Calculated properties

Compound, Space group, Functional, Result
K6AsBi, P-6m2, SevenNet-l3i5 (machine-learned potential), wavenumber of the lowest-lying optical phonon at the Brillouin zone centre (negative if imaginary) 20.16 cm-1
FePt3Ni12, "P4/mmm, #123", v2-sregTM, calculated VBM–CBM gap 0.00 eV